DFT results

## Ba5Zn (space group C2/m)
r2SCAN results
worst-axis resistivity scaling figure of merit ρ0 × λ: 60.3 ×10⁻¹⁶ Ω m²
transport spin polarization Pt: 4 %

## La4NiIn (space group C2/c)
r2SCAN results
E_form: -0.3 eV/atom

## Sb3SeZr5 (space group P63/mcm)
r2SCAN results
abs. cross section per particle volume (small sphere in water, 400–700 nm): 18 μm²/μm³
abs. cross section per particle volume (small sphere in water, 700–1350 nm): 4.7 μm²/μm³

## CmTc2O8 (space group Fm-3m)
r2SCAN results
calculated band gap Eg: 0.0 eV

## AgF6O2SSb (space group P21/c)
HSE06 results
calculated band gap Eg: 4.3 eV

## Au4Ga2Zn (space group R-3m)
r2SCAN results
real permittivity ε′ at 633 nm: -14
optical dielectric constant (imaginary part, 633 nm): 16

## Cl4CoCuRb (space group P21/m)
r2SCAN+U+rVV10 results
calculated minimum direct energy gap: 1.76 eV

## F6NaW (space group C2/m)
HSE06 results
max. abs. magnetic moment per W atom (within atomic spheres): 0.45 Bohr magnetons